First-principles data

| Formula | Symmetry | Functional | Remark | Result |
|---|---|---|---|---|
| P42/mnm SnO2(100) on P63mc BeO(11-20) | - | r2SCAN+rVV10 with HSE06 band edges | - | valence offset (film less substrate) -0.214 eV; conduction offset (film less substrate) -6.96 eV |
| CdI2 on HfSe2 | - | r2SCAN+rVV10 | - | binding energy 11.3 meV/Å²; spacing 3.63 Å; interface dipole -0.0912 eV |
| Fe(110) [Im-3m]/PdCu3(110) [Pm-3m] stack | - | r2SCAN+rVV10 | - | work of separation 3.66 J/m²; shortest distance across 2.38 Å; contact potential 0.179 eV |
| Al3 O2 Sc9 | P-3m1 | r²SCAN | - | mass that the first step takes up as Mg 9.4 % |
| CsGeI3(11-20) [R3m]/BaSnO3(100) [Pm-3m] heterojunction, fit 2 | - | r2SCAN+rVV10 with HSE06 band edges | - | valence offset (film less substrate) 1.99 eV; conduction offset (film less substrate) 0.478 eV |
| La3 Mg1 N1 | Pm-3m | r²SCAN | - | work of adhesion to Mg(0001) by r2SCAN 1.21 J/m² |
| NbN(10-12) [P-6m2]/CuGaO2(01-12) [R-3m] stack | - | r2SCAN+rVV10 | - | shortest distance across 1.89 Å; interface dipole 0.310 eV |
| GaAs(110) [F-43m]/SnO(001) [P4/nmm] heterojunction | - | r2SCAN+rVV10 with HSE06 band edges | - | valence offset (film less substrate) -0.0468 eV; conduction offset (film less substrate) 1.02 eV |
| P63/mmc AuSn(0001) on Pbcn V2C(010) | - | r2SCAN+rVV10 | - | work of separation 2.79 J/m²; shortest distance across 2.16 Å; contact potential 0.607 eV |
| MoP(10-10) [P-6m2]/Si(111) [Fd-3m] stack | - | r2SCAN+rVV10 | - | shortest distance across 2.26 Å; interface dipole 0.743 eV |
| Rh(111) [Fm-3m]/V3S(110) [I-42m] stack | - | r2SCAN+rVV10 | - | work of separation 4.62 J/m²; shortest distance across 2.46 Å; contact potential 1.69 eV |
| Rh(111) [Fm-3m]/GaGeTe(0001) [R-3m] contact | - | r2SCAN+rVV10 with HSE06 band edges | this method failed a lab check: a barrier's change between two metals on one substrate | electron barrier 0.515 eV; hole barrier 0.289 eV |